Computed values

[harmonic transition-state theory on rev-vdW-DF2] splitting of chemisorbed SiICH3 into adsorbed SiCH3 and an iodine adatom on Si-terminated Mo3Si(110) (remark: this method missed its lab check on barriers): log10 of the forward rate constant in s⁻¹ (200 °C) = 12.2, log10 of the forward rate constant in s⁻¹ (300 °C) = 12.3, log10 of the forward rate constant in s⁻¹ (400 °C) = 12.4, log10 of the backward rate constant in s⁻¹ (300 °C, per site at unit coverages) = 10.3
[r2SCAN+rVV10] ZrO2 in the tetragonal P42/nmc phase with 6.25% silicon substitution on the cation sublattice, -1% biaxial strain relative to the polar phase's (111) plane, lowest-energy orientation for this phase, one Zr30Si2O64 SQS cell (remark: not checked against measurements; the tetragonal cell is distorted, and is tetragonal only on average): mean optical permittivity = 4.96
[r2SCAN-D4//ωB97X-D3(BJ)] the gas-phase ion-pair formation e⁻ + HfCl2(NMe2)2 → HfCl2(NMe2)⁺ + NMe2⁻ + e⁻ (remark: not checked against measurements): thermochemical threshold energy at 0 K = 10.36 eV
[B3LYP-D4/C-PCM] HF2⁻-induced rupture of the Ge–Ge bond in the model SiGe cluster GeH(SiH3)2-GeH3 in water, 3 more waters included explicitly, 1 mol dm⁻³ etchant, proceeds directly with no adduct (remark: this method missed its lab check; ωB97M-V's barriers for Ge and SiGe are far above those from measured etch rates): Gibbs energy rise at 25 °C (between the two points that set ωB97M-V's barrier) = 176.1 kJ/mol
[optB88-vdW//r2SCAN+rVV10] amorphous SiO2 with 4.1 OH per nm², inhibitor layer of tris(dimethylamino)(methyl)silane (bound by SiMe(NMe2)3 + H* → SiC5H15N2* + C2H7N), 1.45 nm² cell (remark: r2SCAN+rVV10 missed its lab check on layers' densities and losses; one patch of a glass that a learned potential made; the slab has a lower form): reaction energy per added molecule (from 0 to 0.7 per nm²) = -1.59 eV, reaction energy per added molecule (from 0.7 to 1.4 per nm²) = -1.42 eV, reaction energy per added molecule (from 1.4 to 2.1 per nm²) = -0.79 eV
[PBE0-D3(BJ)//ωB97X-D3(BJ)] the gas-phase reaction WF6 + SiH(OSiH3)3 → W(Si(OSiH3)3)F5 + HF, second reactant: a molecular model of a hydride; surface modeled: silica (remark: not checked against measurements): reaction enthalpy at 298 K = 143.3 kJ/mol
[transition-state theory on r2SCAN+rVV10] amorphous Al2O3 surface bearing 7.2 OH groups per nm², reaction Ru(tmm)(CO)3 → Ru(tmm)(CO)2* + CO (Ru(tmm)(CO)3 = tricarbonyl(trimethylenemethane)ruthenium) at a full inhibitor layer of bis(dimethylamino)dimethylsilane (bound by SiMe2(NMe2)2 + H* → SiC4H12N* + C2H7N; 1.8 per nm²), less one molecule per cell,, in-plane cell area 1.11 nm², pressure of the gas 10 Pa (remark: not checked against measurements; an unconfirmed saddle; one patch of a glass that a learned potential made; the slab has a lower form; with estimated vibrations): Arrhenius activation energy of the reaction from the adsorbed state (250 °C) = 1.63 eV, log10 of the prefactor of the reaction from the adsorbed state in s⁻¹ (250 °C) = 13.4, log10 of the rate constant of the reaction from the adsorbed state in s⁻¹ (250 °C) = -2.3, log10 of the reverse rate constant in s⁻¹ (250 °C) = 5.5, log10 of the reaction probability per collision (250 °C) = -13.2
[r2SCAN+rVV10 on rescaled r2SCAN geometries] PtAl2 [Fm-3m], O in an interstitial position (O_{i}), most favorable position, O surrounded by 2 Al and 1 Pt atoms, with respect to O in gaseous O2 (remark: not checked against measurements; a lower, broken-up form of the interstitial isn't counted): solution energy (without zero-point energy) = -1.77 eV, solution energy (with zero-point energy from r2SCAN) = -1.74 eV
[HSE06 hybrid DFT] doubly H-occupied O vacancy in amorphous indium gallium zinc oxide (In:Ga:Zn = 2:1:3) (remark: a learned potential made the glass; not checked against measurements): standard deviation over sites of the reaction energy per H of filling the vacancy from H2 gas (charge 0 when empty and 0 when filled, Fermi level at the conduction band minimum) = 0.34 eV, standard deviation over sites of the reaction energy per H of filling the vacancy from H2 gas (charge +2 when empty and 0 when filled, Fermi level at the conduction band minimum) = 0.24 eV
[PBEsol + harmonic transition-state theory on rescaled r2SCAN geometries and vibrations] TiSi2 [Fddd], C interstitial migration, slowest diffusion axis, ∥ [001], shortest cell edge a, longest c (remark: not checked against measurements; the barrier for three-dimensional diffusion is at rougher settings): log10 of the diffusivity in m²/s (100 °C) = -22.4, log10 of the diffusivity in m²/s (400 °C) = -15.2, log10 of the diffusivity in m²/s (800 °C) = -12.0, activation energy of diffusion (Arrhenius slope at 400 °C) = 1.18 eV, log10 of the diffusion prefactor D0 in m²/s (400 °C) = -6.4
[rev-vdW-DF2] reaction Al(CH3CH(CH2)CH3)(Me-amd)* → Al(Me-amd)* + CH3CH(CH2)CH3* on Al-terminated θ-CuAl2(001), Me-amd: N,N'-dimethylacetamidinate (remark: this method puts whole depositions too far uphill): reaction energy (each species adsorbed separately) = 0.33 eV
[rev-vdW-DF2] CH4 on CH3C-precovered Ir(111) (5.8 CH3C/nm²), supercell area of 1.03 nm²: net Bader charge on the adsorbate = -0.02 e, work function change on adsorption = 0.03 eV, highest harmonic wavenumber of the adsorbate = 3047 cm-1
[PBE0-D3(BJ) on r2SCAN+rVV10 geometries] Si28B6P4O75 glass (a borophosphosilicate with Si, B and P in the atomic proportions 14:3:2), reaction P-O + H2 → P-H + H-O of one molecule with one P-O bond, minimum over the sampled bonds of this type (remark: the same calculation in r2SCAN+rVV10 missed its lab check on reaction energies; the glass is a bond-switching model): reaction energy (from the free gas and the empty glass, negative if favourable) = -0.28 eV
[scalar-relativistic LDA] isolated neutral Ne–Tl atom pair, lowest-lying state found, measured from the free-atom dissociation limit (remark: not checked against measurements; lacks spin-orbit coupling, which matters here): interaction energy (0.9 Å apart) = 159.8 eV, interaction energy (1 Å apart) = 103.2 eV, interaction energy (1.1 Å apart) = 67.06 eV, interaction energy (1.2 Å apart) = 42.98 eV, interaction energy (1.3 Å apart) = 27.63 eV, interaction energy (1.4 Å apart) = 17.85 eV
[rev-vdW-DF2//r2SCAN+rVV10] bare Ru(0001) slab, reaction HfCp(OMe)3 → C8H13HfO3* + H* (by C-H scission; HfCp(OMe)3 = (cyclopentadienyl)trimethoxohafnium) at a full inhibitor layer of (dimethylamino)trimethylsilane (bound by SiMe3(NMe2) → SiC5H14N* + ½ H2; 1.9 per nm²), surface cell area 1.57 nm² (remark: not checked against measurements; the inhibitors move aside, over an unknown barrier): transition-state energy (relative to the separated reactants) = 0.79 eV, activation barrier (from the adsorbed state) = 1.00 eV, shift of the transition-state energy by the inhibitor (inhibited less uninhibited surface, each at its best site) = 2.63 eV, reaction energy (from the separated reactants to the adsorbed products) = -0.04 eV
[HSE06-D3(BJ)//r2SCAN+rVV10] Ge(100)-(2×1), with one SH and one H on each dimer, and every SH on the same side of the row, reaction S-H* + Hf(NMe2)4 → S-Hf(NMe2)3* + HNMe2 (first ligand exchange), 1.28 nm² cell (remark: not checked against measurements; the reference surface relaxed to a lower form): adsorption energy before reaction (negative if bound) = -0.77 eV, reaction energy (from the separated reactants to the separated products) = -1.29 eV, reaction energy (from the separated reactants to the adsorbed products, before desorption) = -1.69 eV, desorption energy of the gaseous product = 0.40 eV